Computed values

When ruthenium thermal ALD on the Ru(101̄5) surface by alternating Ru(DMBD)(CO)₃ and NH₃ pulses (doses: 10 Pa for 2 s then 100 Pa for 10 s, with 5 s purges, dmbd: 2,3-dimethylbutadiene) is calculated with a mean-field microkinetic model on rev-vdW-DF2 (worse than guessing on published processes) (remark: this model missed its lab check; every site acts as a step edge in the model; the model has no sink for the precursor's carbon, so any that stays limits growth; no growth of Ru, with solid C favoured; that may be false, as this functional puts deposition too far uphill), the net growth per cycle (GPC) of Ru at 100 °C is 0.00 atoms/nm², the net growth per cycle (GPC) of Ru at 200 °C is 0.00 atoms/nm², the net growth per cycle (GPC) of Ru at 300 °C is 0.00 atoms/nm² and the net growth per cycle (GPC) of Ru at 400 °C is 0.0077 atoms/nm². We ran a mean-field microkinetic model on r2SCAN+rVV10//rev-vdW-DF2 (worse than guessing on published processes) on thermal ALD of RuSi on Ru/Si-terminated CsCl-type RuSi(110) from RuCp2, then SiH4 (doses: 10 Pa for 2 s then 100 Pa for 10 s, with 5 s purges) (remark: this model missed its lab check; growth from the precursor alone may be false; the model has no sink for the precursor's carbon, so any that stays limits growth; no growth of RuSi, with solid SiC favoured; that may be false, as this functional puts deposition too far uphill) and found that its net growth per cycle (GPC) of Ru at 100 °C is 0.00 atoms/nm², its net growth per cycle (GPC) of Si at 100 °C is 0.00 atoms/nm², its net growth per cycle (GPC) of Ru at 200 °C is 0.00 atoms/nm², its net growth per cycle (GPC) of Si at 200 °C is 0.00 atoms/nm², its net growth per cycle (GPC) of Ru at 400 °C is 0.068 atoms/nm² and its net growth per cycle (GPC) of Si at 400 °C is 0.10 atoms/nm².